Computed values

Mg3W–a-HfO2 interface by r2SCAN with HSE06 band edges (remark: a learned potential made the glass; doubtful) → p-type Schottky barrier height 4.577 eV
BiInO3(100) (Pna21) covered by TiAl(001) (P4/mmm) by r2SCAN+rVV10 with HSE06 band edges (remark: this method failed a lab check: a barrier's change between two metals on one substrate) → p-type Schottky barrier height 1.90 eV